Calculated properties

crystal, space group, system, functional, remark, substitutional energy [eV]
Y4GaAsS2, No. 10, "P_S (site 2 of 2), substituted fraction x = 1/8", r²SCAN, -, 1.05
ordered InP0.75Sb0.25, No. 25, "Si_In (next to 2 P and 2 Sb), substituted fraction x = 1/16", r²SCAN, -, 1.41
LaRu2Zn2C, No. 123, "N_C, substituted fraction x = 1/4", GGA-PBEsol, -, -0.79
1T-TiTe2, P-3m1, "Nb substituting for Ti, 1 in 9", PET-OMat-S (machine-learned potential), doubtful: it includes the strain energy of another functional's geometry, 0.87
beta-Li3TaO4, -, "Se_O (site 4 of 4), substituted fraction x = 1/16", LDA, doubtful: it includes the strain energy of another functional's geometry, 5.38
BiTaO4, P-1, "Pt substituting for Bi (site 2 of 2), 1 in 4", r²SCAN, -, 3.84
TiMnGe, No. 46, "Sc_Ti (11-fold site), substituted fraction x = 1/12", r²SCAN, doubtful, -0.14
Sc2InN3, No. 10, "Hg_In, substituted fraction x = 1/4", r2SCAN+D3(BJ), -, 3.48
Sr2Au2Bi, P4/mbm, "Cu substituting for Au, 1 in 12", HSE06, doubtful: it includes the strain energy of another functional's geometry, 0.92
Nb6O, No. 12, "F_O, substituted fraction x = 1/4", GGA-PBEsol, -, 2.41
wurtzite-stannite Cu2CdSiS4, -, "W_Cd, substituted fraction x = 1/4", r2SCAN+rVV10, doubtful: it includes the strain energy of another functional's geometry, 4.07
Y3Ru2In, No. 123, "Zn_In, substituted fraction x = 1/4", r2SCAN+SOC, -, 0.60
In2Al5As6Sb, No. 8, "Zn_Al (site 1 of 5), substituted fraction x = 1/10", r2SCAN+SOC, doubtful: it includes the strain energy of another functional's geometry, 1.16
Sc3MoO6, No. 148, "La_Sc, substituted fraction x = 1/12", r²SCAN, -, 1.05
AgCuAl2S4, No. 121, "Ge_Al, substituted fraction x = 1/8", r2SCAN+rVV10, -, 3.08
InGa6P3As4, R3m, "Ge substituting for Ga (site 1 of 6), 1 in 18", LDA, doubtful: it includes the strain energy of another functional's geometry, 1.42